an O dangling bond (backed by two Hf) with F in place of the O near the interface of amorphous HfO2 on monolayer WS2 (1.2 Å into the amorphous HfO2 from interface 1) was studied in HISS (remark: one site in one model; not checked against measurements), where its passivation reaction energy (negative if exothermic) exchanging atoms with F2 molecules and O2 molecules (Fermi level at mid-gap of monolayer WS2) equals -2.31 eV.